Simulation summary

r²SCAN predicts that CaAcGe3 in Cmcm has an average volume per atom of 25.7 Å^3/atom.